Simulation summary

DFT (PBEsol) run on AgFeSnSe4 (space group Imma) (remark: without LO-TO splitting) finished: highest-frequency Γ mode without LO–TO splitting = 256 cm^-1
PET-MAD-S 1.6 (machine-learned potential) run on Hg4AgAl3 (space group P4/mmm, tetragonal) (remark: without LO-TO splitting) finished: highest-frequency Γ mode without LO–TO splitting = 198 cm^-1
PET-OMat-S (machine-learned potential) run on TaMoV2GeSi (space group Pm, monoclinic) (remark: without LO-TO splitting) finished: highest-frequency Γ mode without LO–TO splitting = 427 cm^-1
DFT-LDA run on ZrGa6 (space group Fm-3m, cubic) (remark: without LO-TO splitting) finished: highest-frequency Γ mode without LO–TO splitting = 259 cm^-1